PdPt2TeS4Se (P1)
functional: rVV10
electronic DOS in a window of about ±0.2 eV centered on the Fermi energy: 0.285 states/eV per atom

lanthanum(II) bromide (LaBr2) (R3m), biaxial ε∥ = +2.4%, (0001) plane
functional: r2SCAN+D4
remark: doubtful: the average over energy may be far from the value at the Fermi level itself, and can even change the other way
electronic DOS in a window of about ±0.2 eV centered on the Fermi energy: 1.527 states/eV per atom